Simulation summary

GGA-PBEsol predicts that Fe3Ru5Co2Ni4 [No. 38] (remark: doubtful: the cell and its end members may not have kept one structure) has an energy of mixing from Fe4CoNi2 and Ru4CoNi2 in the Fmm2 structure of 1.769 meV/atom.